{"formula": "gaseous CF3COMe", "case": "name: 1,1,1-trifluoroacetone", "xc": "binary-encounter-Bethe (BEB) theory on Hartree-Fock orbitals with an ωB97M-V threshold", "remark": "not checked against measurements", "total electron-impact ionization cross section at 100 eV [Å²]": 9.29, "total electron-impact ionization cross section at 200 eV [Å²]": 8.36, "total electron-impact ionization cross section at 500 eV [Å²]": 5.43, "total electron-impact ionization cross section at 1000 eV [Å²]": 3.43}
{"formula": "gaseous GaMe(OH)2", "case": "name: dihydroxo(methyl)gallium", "xc": "binary-encounter-Bethe (BEB) theory on Hartree-Fock orbitals with an ωB97M-V threshold", "remark": "not checked against measurements", "total electron-impact ionization cross section at 100 eV [Å²]": 8.94, "total electron-impact ionization cross section at 200 eV [Å²]": 7.64, "total electron-impact ionization cross section at 500 eV [Å²]": 4.87, "total electron-impact ionization cross section at 1000 eV [Å²]": 3.09}